{"compound": "reaction Me-amd* → CH3NC(CH3)NCH2* + H* on Ru(10-15) precovered with 17.7 Si per nm²", "system": "1.35 nm² cell, Me-amd: N,N'-dimethylacetamidinate", "method": "RPBE//rev-vdW-DF2", "remark": "the surface itself rearranges; the layer is metastable; a lower path, on which other bonds change too, may exist", "transition-state energy relative to that on the clean surface, both referenced to the gas phase [eV]": 1.19}